Simulation summary

Si-C bond-breaking step in wet etching of low-k SiCOH (modeled by the SiF3-CH3 cluster) by aqueous HF2⁻, no further explicit waters, etchant at 1 mol/L, associative path by LC-ωPBE-D3(BJ)/SMD//B3LYP-D4 (remark: this method missed its lab check; no saddle was found, so a constrained structure stands in for it; in ωB97M-V/SMD it lies below a neighboring minimum, so is no barrier from that side; with so few waters the separated reactants lie too high, so the etchant seems too reactive) -> G(TS1) − G(separated reactants) for Si–F formation at 25 °C 27.0 kJ/mol
aqueous oxidation of the Si-Si bond of SiH(GeH3)(SiH3)-SiH3 (a cluster model of SiGe) by HO2⁻, multistep oxidation in 1 M etchant with 3 extra explicit solvent waters by ωB97M-V/SMD//B3LYP-D4 (remark: this method missed its lab check; the vibrations don't confirm a saddle) -> G(TS1) − G(separated reactants) for Si–O formation at 25 °C 34.0 kJ/mol
nucleophilic cleavage of the Si–Cl bond in Si(SiH3)3–Cl (a cluster model for Si following a halogen etch) by the F⁻ anion in aqueous media, with 2 extra explicit water molecules and 1 M etchant, via an associative route by ωB97M-V/C-PCM//B3LYP-D4 (remark: this method missed its lab check; no saddle was found, so a constrained structure stands in for it; in ωB97M-V/SMD it lies below a neighboring minimum, so is no barrier from that side) -> G(TS1) − G(separated reactants) for Si–F formation at 25 °C 28.5 kJ/mol
Si–Si bond breaking by HCl attack on Si(SiH3)F2-SiH3 in water (cluster model for Si), 3 additional explicit water molecules, 1 M preassociated etchant, associative pathway by LC-ωPBE-D3(BJ)/SMD//B3LYP-D4 (remark: this method missed its lab check; in ωB97M-V/SMD it lies below a neighboring minimum, so is no barrier from that side) -> first transition-state free energy with respect to infinitely separated reactants (silicon–chlorine bond formation and hydrogen transfer, 25 °C) 19.3 kJ/mol
Ge wet-etch step modeled by Ge-Ge cleavage of the GeH(OH)2-GeH3 cluster with HF in water, with 3 extra explicit water molecules and 1 M etchant, via an associative route by PBE0-D3(BJ)/SMD//B3LYP-D4 (remark: this method missed its lab check; in ωB97M-V/SMD it lies below a neighboring minimum, so is no barrier from that side) -> ΔG‡(TS1) relative to separated reactants (Ge–F formation + 2 H transfers, 25 °C) 52.0 kJ/mol, Gibbs free energy of TS3 (H transfer) relative to the separated reactants at 25 °C 123.6 kJ/mol
Si-Si bond cleavage in SiH2F-SiH3 (a cluster model of silicon) by F⁻ in aqueous solution, with 3 extra explicit water molecules and 1 M etchant, via an associative route by DLPNO-CCSD(T)/CBS//B3LYP-D4 plus ωB97M-V/SMD solvation (remark: this method missed its lab check; no saddle was found, so a constrained structure stands in for it) -> G(TS1) − G(separated reactants) for Si–F formation at 25 °C 33.3 kJ/mol, ΔG(TS3, Si–O formation) vs. separated reactants at 25 °C 68.3 kJ/mol
oxidation of the Si–Si bond in the silicon cluster model Si(SiH3)2F-SiH3 by HO2⁻ in aqueous solution, multistep oxidation in 1 M etchant with 3 extra explicit solvent waters by r2SCAN-D4/SMD//B3LYP-D4 (remark: this method missed its lab check; no saddle was found, so a constrained structure stands in for it) -> G(TS1) − G(separated reactants) for Si–O formation at 25 °C 21.6 kJ/mol
reaction of liquid water with Si(GeH3)(OH)2-H (a cluster model of SiGe) that breaks the Si-H bond, microsolvated by 3 additional waters, in pure water, associative channel by LC-ωPBE-D3(BJ)/SMD//B3LYP-D4 (remark: this method missed its lab check; in ωB97M-V/SMD it lies below a neighboring minimum, so is no barrier from that side) -> ΔG‡(TS1) relative to separated reactants (Si–O formation + 2 H transfers, 25 °C) 87.7 kJ/mol
P–O bond cleavage in PO(OH)2-OPO(OH)2 (a cluster model of phosphosilicate glass) by OH⁻ in aqueous solution, dissociative mechanism, 3 additional explicit waters, etchant concentration 1 mol/L by r2SCAN-D4/SMD//B3LYP-D4 (remark: this method missed its lab check; no saddle was found, so a constrained structure stands in for it; in ωB97M-V/SMD it lies below a neighboring minimum, so is no barrier from that side) -> Gibbs energy of the first transition state relative to the separated reactants (P-O breaks and 3 H transfers, 25 °C) -20.3 kJ/mol, G(TS2) − ΣG(isolated reactants) for the P–O bond-forming step at 25 °C -19.2 kJ/mol
aqueous cleavage of the Si-As bond of Si(OH)3-AsH2 (a cluster model of arsenic-doped silicon) by water, microsolvated by 3 additional waters, in pure water, associative channel by ωB97M-V/SMD//B3LYP-D4 (remark: this method missed its lab check; in ωB97M-V/SMD it lies below a neighboring minimum, so is no barrier from that side) -> G(TS1) − G(separated reactants) for Si–O formation at 25 °C 57.2 kJ/mol, Gibbs free energy of TS3 (2 H transfers) relative to the separated reactants at 25 °C 63.0 kJ/mol
the aqueous oxidation of the Ge-H bond of GeH(SiH3)(OH)-H (a cluster model of SiGe) by HO2⁻, 3 further explicit waters, etchant at 1 mol/L, multistep oxidation by LC-ωPBE-D3(BJ)/SMD//B3LYP-D4 (remark: this method missed its lab check; no saddle was found, so a constrained structure stands in for it) -> G(TS1) − G(separated reactants) for Ge–O formation at 25 °C 25.2 kJ/mol
Si–H bond cleavage in SiF3-H by OH⁻ in aqueous solution, with 3 extra explicit water molecules and 1 M etchant, via an associative route by PBE0-D3(BJ)/SMD//B3LYP-D4 (remark: this method missed its lab check; no saddle was found, so a constrained structure stands in for it) -> first transition-state free energy with respect to infinitely separated reactants (silicon–oxygen bond formation and hydrogen transfer, 25 °C) 34.3 kJ/mol
wet chemical oxidation of the Ge-Si bond in SiGe (cluster model GeH3-SiH3) by aqueous H2O2, multistep oxidation in 1 M etchant with 3 extra explicit solvent waters by r2SCAN-D4/SMD//B3LYP-D4 (remark: this method missed its lab check; in ωB97M-V/SMD it lies below a neighboring minimum, so is no barrier from that side) -> ΔG‡(TS1) relative to separated reactants (Si–O formation + 2 H transfers, 25 °C) 80.9 kJ/mol
oxidation of the Si–Si bond in the silicon cluster model Si(SiH3)2F–SiH3 by aqueous peracetic acid, multistep oxidation in 1 M etchant with 3 extra explicit solvent waters by ωB97M-V/SMD//B3LYP-D4 (remark: this method missed its lab check; in ωB97M-V/SMD it lies below a neighboring minimum, so is no barrier from that side) -> ΔG‡(TS1) relative to separated reactants (Si–O formation + 2 H transfers, 25 °C) 43.7 kJ/mol
F⁻-mediated splitting of SiH2(OH)-GeH3 (SiGe model cluster) at its Si–Ge bond under aqueous conditions, with 3 extra explicit water molecules and 1 M etchant, via an associative route by ωB97M-V/C-PCM//B3LYP-D4 (remark: this method missed its lab check; no saddle was found, so a constrained structure stands in for it) -> G(TS1) − G(separated reactants) for Si–F formation at 25 °C 46.0 kJ/mol
aqueous oxidation of the Ge-Ge bond of Ge(GeH3)(OH)2-GeH3 (a cluster model of germanium) by peracetic acid with HF, 3 extra waters included explicitly, relative to the preassociated etchant at 1 M, multistep oxidation path by r2SCAN-D4/SMD//B3LYP-D4 (remark: this method missed its lab check; no saddle was found, so a constrained structure stands in for it) -> G(TS1) − G(separated reactants) for Ge–O formation at 25 °C 54.6 kJ/mol